First-principles data

LiGeSiN3 (space group Cm)
functional: PET-OMAD-S (machine-learned potential)
elastic-constant Debye temperature TD: 752.8 K